{"formula": "Pt₃Ag₂", "sg": "#166", "case": "point defect Cᵢ", "xc": "r2SCAN", "Eb of one added C atom [eV]": -1.15, "lattice volume expansion due to a single carbon interstitial [Å^3]": 9.3, "change in the cell's net magnetic moment due to a single carbon interstitial [Bohr magnetons]": 0.00}
{"formula": "Cs2NiAs2", "sg": "Cmcm", "xc": "r2SCAN", "crystal density [g/cm^3]": 4.86, "decomposition energy ΔEd (compound minus competing phases) [meV atom⁻¹]": -34, "atomisation energy per atom [eV atom⁻¹]": 2.90}
{"formula": "Ga₇Ti₈RuF₄₈", "sg": "#2", "xc": "HSE06", "theoretical band gap Eg [eV]": 1.90}
{"formula": "CaB₄O₆F₂", "sg": "#2", "xc": "HSE06", "theoretical direct band gap [eV]": 7.80}